DFT results

DFT (r2SCAN) gives ScNiC2 in P4/nmm, tetragonal an atomic volume of 10 Å³/atom.